DFT results

SrZrSe3 (P63/mmc) by PBEsol => average volume per atom 26 A^3/atom